First-principles data

Q: What does PBEsol give for ordered Na<sub>1.5</sub>Li<sub>0.5</sub>O (space group No. 224) (remark: doubtful: the cell and its end members may not have kept one structure)?
A: The enthalpy of mixing ΔH<sub>mix</sub> from the Fm-3m end members Na<sub>2</sub>O and Li<sub>2</sub>O is 91.41 meV atom⁻¹.